First-principles data

According to r2SCAN, Ta8NbMo2 (C2/m) has a Ta 5d contribution to N(E_F) in states per eV per Ta atom of 0.86, a Nb 4d contribution to N(E_F) in states per eV per Nb atom of 1.11 and a Mo 4d contribution to N(E_F) in states per eV per Mo atom of 0.59. At the r2SCAN level, CuAu8Si2 (Immm) shows a Cu 3d contribution to N(E_F) in states per eV per Cu atom of 0.11, an Au 5d contribution to N(E_F) in states per eV per Au atom of 0.094 and a Si 3p contribution to N(E_F) in states per eV per Si atom of 0.41. At the r2SCAN level, CrPd14Ga (P4/mmm) shows a Cr 3d contribution to N(E_F) in states per eV per Cr atom of 1.89, a Pd 4d contribution to N(E_F) in states per eV per Pd atom of 1.21, a Ga 4s contribution to N(E_F) in states per eV per Ga atom of 0.093 and a Ga 4p contribution to N(E_F) in states per eV per Ga atom of 0.18. At the r2SCAN level, Sc3Rh4Sb (R-3m) shows a Sc 3d contribution to N(E_F) in states per eV per Sc atom of 0.28, a Rh 4d contribution to N(E_F) in states per eV per Rh atom of 0.81, a Sb 5s contribution to N(E_F) in states per eV per Sb atom of 0.030 and a Sb 5p contribution to N(E_F) in states per eV per Sb atom of 0.63.